First-principles data

DFT (r2SCAN) predicts that AgGa3As2Te2 in P-4m2 has a shear modulus (Hill average) of 26.70 GPa, a Young's modulus (Hill average) of 69.39 GPa, an elastic constant C11 of 104.7 GPa, an elastic constant C12 of 23.41 GPa and an elastic constant C13 of 43.81 GPa.
PET-OMAD-S (machine-learned potential) gives yttrium platinum antimonide in F-43m a shear modulus (Hill average) of 52.45 GPa, a Young's modulus (Hill average) of 134.8 GPa, an elastic constant C11 of 169.9 GPa, an elastic constant C12 of 71.99 GPa, an elastic constant C44 of 54.91 GPa and a Poisson's ratio (Hill average) of 0.285.
MACE-MPA-0+D3(BJ) (machine-learned potential) gives Ag2InGaO4 in P-3m1 a shear modulus (Hill average) of 38.83 GPa, a Young's modulus (Hill average) of 105.1 GPa, an elastic constant C11 of 167.1 GPa, an elastic constant C12 of 69.58 GPa, an elastic constant C13 of 75.96 GPa and an elastic constant C33 of 361.9 GPa.
DFT (PBEsol) predicts that Rb2TiCl4Br2 in I4/mmm has a shear modulus (Hill average) of 6.85 GPa, a Young's modulus (Hill average) of 17.48 GPa, an elastic constant C11 of 23.68 GPa, an elastic constant C12 of 6.11 GPa and an elastic constant C13 of 9.60 GPa.
PET-OMat-S (machine-learned potential) gives CdHgSTe in Pm a shear modulus (Hill average) of 13.34 GPa, a Young's modulus (Hill average) of 36.11 GPa, a highest zone-centre vibration of the computed cell of 242.4 cm⁻¹, a Poisson's ratio (Hill average) of 0.353, a longitudinal speed of sound in a polycrystal of 3.066 km/s and a transverse speed of sound in a polycrystal of 1.461 km/s.
MACE-MPA-0 (machine-learned potential) gives TiAuZn in P6_3/mmc a shear modulus (Hill average) of 34.74 GPa, a Young's modulus (Hill average) of 95.56 GPa, a Poisson's ratio (Hill average) of 0.375, a longitudinal speed of sound in a polycrystal of 4.089 km/s, a transverse speed of sound in a polycrystal of 1.827 km/s and an elastic Debye temperature of 241.1 K.
DFT (PBEsol) gives C3Ge2Si in Imm2 a shear modulus (Hill average) of 140.0 GPa, a Young's modulus (Hill average) of 333.8 GPa, a Poisson's ratio (Hill average) of 0.192, a longitudinal speed of sound in a polycrystal of 8.617 km/s and a transverse speed of sound in a polycrystal of 5.319 km/s.
SevenNet-0 (machine-learned potential) gives MgCdSn2P2As2 in P1 a shear modulus (Hill average) of 16.67 GPa, a Young's modulus (Hill average) of 45.00 GPa, a highest zone-centre vibration of the computed cell of 319.1 cm⁻¹, an energy of mixing from MgSnPAs and CdSnPAs in the Cc structure of -3.556 meV/atom, a Poisson's ratio (Hill average) of 0.350 and a longitudinal speed of sound in a polycrystal of 4.016 km/s.